Calculated properties

* underdense amorphous InGaZnO4 of density 4.75 g/cm³, O atom (bonded to 2 In and 1 Ga; 2.66 Å from the defect) at interstitial H (charge -1; as a hydroxyl; nearest metals Ga at 2.4 Å, In at 2.5 Å, Zn at 2.7 Å, In at 2.9 Å and In at 3.0 Å): LAK on r2SCAN geometries (remark: such values missed their lab check; a learned potential made the glass; metals trap two of the electrons, and in HSE06 such forms are almost never as stable as charge +1) ¹⁷O NMR quadrupolar coupling parameter C_Q 4.86 MHz